oxygen interstitial in low-density a-InGaZnO4 with a density of 4.75 g cm⁻³, at a site where it rests at charge 0 as a peroxide ion, with O bonded to Zn at 1.95 Å, In at 2.15 Å, and O bonded to Zn at 2.12 Å, In at 2.29 Å, In at 2.31 Å / HSE06 (relaxed in HSE06) (remark: a learned potential made the glass; not checked against measurements, and a related check on crystals missed; one site in one model) / (-/2-) level's depth below the conduction band minimum 1.25 eV / (-/2-) level relative to the valence band maximum 1.51 eV